* SrCaLaBiO6 (Pc, #7): DFT-r2SCAN computed band gap 2.92 eV
* Cd2In2O5 (R3m, #160), temperature: 300, mass of: O, mass: 26.9: Boltzmann equation in r2SCAN, with O's mass set to 26.9 mean lattice thermal conductivity at 300 K by the Boltzmann equation in r2SCAN, with one element's mass changed 4.78 W/(m K), lattice thermal conductivity in its best direction at 300 K by the Boltzmann equation in r2SCAN, with one element's mass changed 5.34 W/(m K), lattice thermal conductivity in its worst direction at 300 K by the Boltzmann equation in r2SCAN, with one element's mass changed 3.67 W/(m K), ratio of the best direction's lattice thermal conductivity to the worst's at 300 K by the Boltzmann equation in r2SCAN, with one element's mass changed 1.45, mean lattice thermal conductivity with one isotope of each element at 300 K by the Boltzmann equation in r2SCAN, with one element's mass changed 4.81 W/(m K), mean width of the phonons, as a share of their frequency, at 300 K by the Boltzmann equation in r2SCAN, with one element's mass changed 2.90 %
* MgTeO4 (P2/c, #13): r2SCAN's bands fitted to HSE06's (with spin-orbit coupling) band gap of the bands used, in HSE06 with spin-orbit coupling 3.65 eV
* MgHgTe2 (I-42d), temperature: 300: r2SCAN+rVV10 lattice thermal conductivity in its best direction at 300 K by the Boltzmann equation in r2SCAN 0.71 W/(m K), mean lattice thermal conductivity with one isotope of each element at 300 K by the Boltzmann equation in r2SCAN 0.70 W/(m K), share of the heat-carrying phonons' scattering that is by four-phonon collisions at 300 K by the Boltzmann equation in r2SCAN 33.4 %, free path beyond which half of the heat is carried at 300 K by the Boltzmann equation in r2SCAN 25.5 nm, lattice thermal conductivity along a at 300 K by the Boltzmann equation in r2SCAN 0.70 W/(m K), lattice thermal conductivity along b at 300 K by the Boltzmann equation in r2SCAN 0.70 W/(m K)